First-principles data

When an N atom (bonded to H and 2 C, and to Hf of the surface) of intact adsorbed HNMe2 on bare monoclinic HfO2(001) (coverage 0.95 per nm²) is calculated with r²SCAN on r²SCAN+rVV10 geometries (remark: the surface is metastable, as it has a lower form), the Bader charge of N (ground state) is -1.21 e, the Bader charge of N (with the core hole, counting its charge) is -1.21 e and the adsorbate's gain of Bader electrons with the core hole (which overstates the charge transfer) is 0.18. We ran r²SCAN on r²SCAN+rVV10 geometries on a surface N atom (bonded to 2 Si, and to Si of the adsorbate; 0.2 Å below the adsorbate-free surface's top heavy atom) beside reacted SiMe3(NHSiMe3) (split into C5H16NSi2 (on N and Si) and CH3 (on Si)) on bare (0001) β-Si3N4 (adsorbate coverage of 0.67 per nm²) (remark: the surface is metastable, as it has a lower form; other products may be lower) and found that its Bader charge of N (ground state) is -2.31 e and its Bader charge of N (with the core hole, counting its charge) is -1.72 e. When a surface N atom (bonded to 3 Ga, and to Mo of the adsorbate; 0.1 Å above the adsorbate-free surface's top heavy atom) beside intact adsorbed MoF6 on bare GaN(10-10) (coverage 1.01 per nm²) is calculated with r²SCAN on r²SCAN+rVV10 geometries (remark: less sure, as electrons probably drifted into a level that the hole pulls down), the Bader charge of N (with the core hole, counting its charge) is -1.23 e.